| compound | system | method | remark | result |
|---|---|---|---|---|
| amorphous HfO2 surface with OH at an areal density of 6.7 nm⁻² | surface O atom (bonded to H and 2 Hf, and to Ta of the adsorbate; 2.4 Å below the adsorbate-free surface's top heavy atom) beside intact adsorbed TaF5, adsorbed at an areal density of 0.84/nm² | r2SCAN ΔSCF on r2SCAN+rVV10 geometries | its lab check passed, but had no case like this; one small patch, and a learned potential made the glass | core-level O 1s binding energy (from the vacuum level of the adsorbate-free surface, calibrated to one measured line) 536.95 eV; core-level O 1s binding-energy shift (relative to the substrate's own line) 2.61 eV; initial-state part of the O 1s shift (relative to the substrate's own line) 1.62 eV; final-state (screening) part of the O 1s shift (relative to the substrate's own line) 0.99 eV |
| α-cristobalite SiO2(101) with 4.9 single silanols per nm² | S atom (in HMnS; bonded to H and Mn; accepting an H bond from O) of the adsorbed product of the step O-Mn(EtCp)* + H2S → O-Mn(SH)* + EtCpH (earlier: Mn(EtCp)2 binds at O-H and loses EtCp as EtCpH), coverage 0.61 per nm² | r2SCAN ΔSCF on r2SCAN+rVV10 geometries | not checked against measurements; the product may have lower forms | core-level S 2p3/2 binding-energy shift (relative to S bonded to 2 H in gaseous H2S) -2.85 eV; initial-state part of the S 2p3/2 shift (relative to S bonded to 2 H in gaseous H2S) -1.15 eV; final-state (screening) part of the S 2p3/2 shift (relative to S bonded to 2 H in gaseous H2S) -1.70 eV |